First-principles data

- In5PtZr in P4/mmm, silver replacing indium (AgIn) (11-fold site), substitution level 1/20: rMS-RPBEl DOS within ~0.4 eV of E_F 0.407 states/eV per atom
- Y2Fe2Ga in P2/m: HSE06 hybrid DFT DOS within ~0.4 eV of E_F 0.502 states/eV per atom
- In2TiHf9 in P4/mmm, neutral titanium-on-indium antisite defect (TiIn), cell size N_atoms = 24: HISS DOS within ~0.4 eV of E_F 0.838 states/eV per atom
- 2H-TaSe2, tin replacing selenium (SnSe), substitution level 1/16: DFT-LDA (remark: doubtful: the cells may differ in a second way, such as a distortion that only some of them made, so their differences needn't come from the stated change) DOS within ~0.4 eV of E_F 0.606 states/eV per atom
- Ba2Sb2AsP3 in P1: r2SCAN meta-GGA DOS within ~0.4 eV of E_F 0.070 states/eV per atom, ΔH_mix relative to BaSbAs2 (C2/m) and BaSbP2 (C2/m) 6.310 meV atom⁻¹
- Sr2Zn3InAl4 in C222, Li substituting for Zn (4-fold site), 1 in 9: r2SCAN meta-GGA DOS within ~0.4 eV of E_F 0.304 states/eV per atom
- GaTi2C in R3m: mTASK DOS within ~0.4 eV of E_F 0.319 states/eV per atom
- VNb4N5 in P-6m2, oxygen replacing nitrogen (O_N) (site 2 of 3), substitution level 1/20: optB88-vdW DOS within ~0.4 eV of E_F 0.128 states/eV per atom